Simulation summary

N at the fcc Cu Σ17(410)[001] symmetric tilt grain boundary, one solute atom per 0.79 nm²
functional: r²SCAN
remark: not checked against measurements
surface segregation energy from an interstitial site in bulk Cu, solute at its most stable site on either fracture surface (negative if bound): -1.51 eV